Computed values

Within PBEsol, Sc$_{Al}$ in sapphire (alumina) (charge -1, 1 unpaired electron) (remark: sensitive to a small gap between the defect's levels) is found to have an on-site spring constant k$_{min}$ of scandium in the most compliant direction of 12.9 eV/Å², an on-site force constant of Sc along the intermediate principal axis of 23.2 eV/Å² and an on-site force constant of Sc along the stiffest direction of 23.2 eV/Å².